{"compound": "YGeO3", "space_group": "P4_12_12, tetragonal", "system": "nonmagnetic calculation", "method": "DFT (r2SCAN)", "volume per atom [Å³ per atom]": 13.7}
{"compound": "AlMn2Si", "space_group": "I4/mmm, tetragonal", "method": "DFT (r2SCAN)", "volume per atom [Å³ per atom]": 12.9}
{"compound": "Ag3B2", "space_group": "P-1, triclinic", "method": "DFT (r2SCAN)", "volume per atom [Å³ per atom]": 13.3}
{"compound": "Zn3ZrS5", "space_group": "P3m1", "system": "no spin", "method": "r2SCAN+rVV10", "volume per atom [Å³ per atom]": 20.5}
{"compound": "WRh2O6", "space_group": "P4_2/mnm, tetragonal", "method": "hybrid DFT (HSE06)", "volume per atom [Å³ per atom]": 10.7}
{"compound": "TiBiSiO5", "space_group": "P1, triclinic", "method": "r2SCAN+U+rVV10", "volume per atom [Å³ per atom]": 13.3}
{"compound": "SrNbWO6", "space_group": "P-1", "method": "DFT (r2SCAN)", "volume per atom [Å³ per atom]": 13.0}
{"compound": "Ti2GaSbO8", "space_group": "P2/c, monoclinic", "method": "r2SCANh", "volume per atom [Å³ per atom]": 10.4}
{"compound": "BiAg2GeO5", "space_group": "P2_1/c, monoclinic", "method": "r2SCAN+rVV10", "volume per atom [Å³ per atom]": 14.3}
{"compound": "La5YGe4", "space_group": "Cc", "method": "DFT (r2SCAN)", "volume per atom [Å³ per atom]": 29.7}
{"compound": "ordered Mn4In0.5Ga0.5", "space_group": "I4/mmm, tetragonal", "method": "DFT (r2SCAN)", "volume per atom [Å³ per atom]": 15.4}
{"compound": "PtCoMn", "space_group": "Cm, monoclinic", "method": "DFT (r2SCAN)", "volume per atom [Å³ per atom]": 14.2}
{"compound": "Zr2Ca2N2S3", "space_group": "C2/m, monoclinic", "method": "DFT (r2SCAN)", "volume per atom [Å³ per atom]": 19.8}
{"compound": "PtZnO2", "space_group": "P-6m2, hexagonal", "method": "DFT (r2SCAN)", "volume per atom [Å³ per atom]": 11.3}
{"compound": "NiTi3N", "space_group": "Cmcm, orthorhombic", "method": "DFT (r2SCAN)", "volume per atom [Å³ per atom]": 12.7}
{"compound": "Al2GeO5", "space_group": "C2/c", "method": "DFT (r2SCAN)", "volume per atom [Å³ per atom]": 9.0}
{"compound": "Mg6Ni3Fe2O12", "space_group": "C2/m", "method": "r2SCAN+U", "volume per atom [Å³ per atom]": 9.6}
{"compound": "SbI2Cl7", "space_group": "P-1, triclinic", "method": "optB86b-vdW", "volume per atom [Å³ per atom]": 32.2}
{"compound": "ZnCuO2", "space_group": "C2/m, monoclinic", "method": "r2SCAN+U", "volume per atom [Å³ per atom]": 9.9}
{"compound": "Mn7Ge3", "space_group": "Cmcm, orthorhombic", "method": "r2SCAN+rVV10", "volume per atom [Å³ per atom]": 14.4}
{"compound": "PtRh11CrMo3", "space_group": "Amm2, orthorhombic", "method": "DFT (r2SCAN)", "volume per atom [Å³ per atom]": 14.0}
{"compound": "Nb2RuO6", "space_group": "Pbcn, orthorhombic", "method": "r2SCAN+U", "volume per atom [Å³ per atom]": 11.3}
{"compound": "CrPt2O7", "space_group": "P2_1/c, monoclinic", "method": "r2SCAN+rVV10", "volume per atom [Å³ per atom]": 10.6}
{"compound": "Rh2MgCaO5", "space_group": "P2/m, monoclinic", "method": "DFT (r2SCAN)", "volume per atom [Å³ per atom]": 10.6}